First-principles data

Crystal; System; Theory; Remark; Activation barrier (from the adsorbed state) [eV]; Transition-state energy (relative to the separated reactants) [eV]; Reverse barrier (from the adsorbed products) [eV]; Overall barrier (largest rise from any state to a later one, desorption included) [eV]
amorphous SiO₂ with a surface OH density of 4.1 nm⁻²; reaction O-H* + Si2H6 → O-SiH2(SiH3)* + H2 (first ligand exchange), periodic cell with a 1.45 nm² cross section; rev-vdW-DF2//r2SCAN+rVV10; "r2SCAN+rVV10 missed its lab check on barriers; one patch of a glass that a learned potential made"; 1.54; 0.99; 2.05; 1.54